Cu<sub>6</sub>MgO<sub>7</sub> (space group #12) by r2SCAN => density of states within about 0.4 eV of the Fermi level 0.568 states/eV per atom, spin polarisation near the Fermi level -24.34 %, largest spin moment on one atom 0.568 μB
Fe<sub>2</sub>CdSr<sub>3</sub>O<sub>6</sub> (space group #12) by PBE => density of states within about 0.4 eV of the Fermi level 0.332 states/eV per atom, spin polarisation near the Fermi level -53.94 %, largest spin moment on one atom 2.994 μB
Al<sub>3</sub>Hf<sub>3</sub>C<sub>5</sub> (space group #194), +1% biaxial strain parallel to (10-10) by r2SCAN => density of states within about 0.4 eV of the Fermi level 0.076 states/eV per atom, energy relative to the unstrained cell 3.374 meV/atom, mean in-plane stress, positive in tension 4.580 GPa
Ni<sub>7</sub>Hf<sub>4</sub>Ge<sub>6</sub> (space group #229), uniaxial [001] strain of -0.8% by PBEsol => density of states within about 0.4 eV of the Fermi level 0.740 states/eV per atom, energy relative to the unstrained cell 0.487 meV/atom, uniaxial stress, positive in tension -1.346 GPa
tungsten trisulfide (WS<sub>3</sub>) (space group #191) by PBEsol => density of states within about 0.4 eV of the Fermi level 0.518 states/eV per atom, shear modulus (Hill average) 41.60 GPa, Young's modulus (Hill average) 106.0 GPa, elastic constant C11 163.3 GPa, elastic constant C12 38.33 GPa, elastic constant C13 22.10 GPa
HfNb3O8 (space group C2/m) by LDA (VWN) => density of states within about 0.4 eV of the Fermi level 0.526 states/eV per atom
ReMoW<sub>2</sub>S<sub>8</sub> (space group #187), at 1.5 gigapascals by r2SCAN+D3(BJ) => density of states within about 0.4 eV of the Fermi level 0.277 states/eV per atom
SnWSe<sub>4</sub> (space group #31), at 2 gigapascals by r2SCAN => density of states within about 0.4 eV of the Fermi level 0.382 states/eV per atom
Sc3P2 (space group P4/m), -1.5% biaxial strain in the (001) plane, other dimensions held by LDA => density of states within about 0.4 eV of the Fermi level 0.844 states/eV per atom
V<sub>3</sub>WO<sub>8</sub> (space group #12) by MS2 => density of states within about 0.4 eV of the Fermi level 0.264 states/eV per atom, spin polarisation near the Fermi level 90.78 %, largest spin moment on one atom 1.624 μB
ordered SnSe<sub>0.25</sub>Te<sub>1.75</sub> (space group #156), keeping the W<sub>4</sub>SeTe<sub>7</sub> lattice by LDA => density of states within about 0.4 eV of the Fermi level 0.628 states/eV per atom
Al<sub>10</sub>RuTi<sub>5</sub> (space group #99) by TPSS => density of states within about 0.4 eV of the Fermi level 0.532 states/eV per atom
V2WMoTe8 (space group P3m1), +1% biaxial strain in the (0001) plane, other dimensions held by rev-vdW-DF2 => density of states within about 0.4 eV of the Fermi level 0.348 states/eV per atom, spin polarisation near the Fermi level -17.23 %, largest spin moment on one atom 0.887 μB, energy relative to the unstrained cell 2.129 meV/atom, mean in-plane stress, positive in tension 1.377 GPa
Ir<sub>2</sub>Co<sub>3</sub>Si<sub>10</sub> (space group #166), -2.4% equibiaxial strain in (010), other strain components zero by r2SCAN => density of states within about 0.4 eV of the Fermi level 0.282 states/eV per atom, energy relative to the unstrained cell 23.73 meV/atom, mean in-plane stress, positive in tension -12.36 GPa
V<sub>2</sub>NbTa<sub>5</sub>C<sub>8</sub> (space group #10), uniaxial [100] strain of +1.5% by r2SCAN => density of states within about 0.4 eV of the Fermi level 0.377 states/eV per atom, energy relative to the unstrained cell 3.926 meV/atom, uniaxial stress, positive in tension 7.892 GPa
SnTi<sub>2</sub>ZrTe<sub>8</sub> (space group #12), uniaxial [010] strain of -1.5% by LDA => density of states within about 0.4 eV of the Fermi level 0.515 states/eV per atom
WSb2 (space group Fdd2) by LAK => density of states within about 0.4 eV of the Fermi level 0.523 states/eV per atom
Ni<sub>4</sub>CoSi<sub>10</sub> (space group #71), -1% biaxial strain parallel to (100) by PBEsol => density of states within about 0.4 eV of the Fermi level 0.216 states/eV per atom, energy relative to the unstrained cell 2.261 meV/atom, mean in-plane stress, positive in tension -2.813 GPa
VWO<sub>4</sub> (space group #65), uniaxial strain ∥ [100]: -3%, transverse dimensions constant by PBEsol => density of states within about 0.4 eV of the Fermi level 0.541 states/eV per atom, largest spin moment on one atom 1.134 μB, energy relative to the unstrained cell 20.36 meV/atom, uniaxial stress, positive in tension -20.98 GPa
InSn (space group #123) by PBEsol (remark: doubtful: the k-mesh, or the interpolation on it, may be too coarse) => density of states within about 0.4 eV of the Fermi level 0.503 states/eV per atom, energy relative to the C2/m order 5.371 meV/atom
dicopper tin trisulfide (Cu<sub>2</sub>SnS<sub>3</sub>) (space group #8), Cm atomic arrangement by revTPSS => density of states within about 0.4 eV of the Fermi level 0.339 states/eV per atom
Ba3Au2 (space group R-3), -2% biaxial strain in the (0001) plane by PBEsol => density of states within about 0.4 eV of the Fermi level 0.852 states/eV per atom, energy relative to the unstrained cell 2.745 meV/atom, mean in-plane stress, positive in tension -0.663 GPa
Ni<sub>3</sub>O<sub>4</sub> spinel by PBEsol (remark: not the ground state; doubtful) => density of states within about 0.4 eV of the Fermi level 0.639 states/eV per atom
Ti<sub>3</sub>NbO<sub>8</sub> (space group #10), [010]–[001] shear strain: +4.5% by r2SCAN (remark: doubtful) => density of states within about 0.4 eV of the Fermi level 0.330 states/eV per atom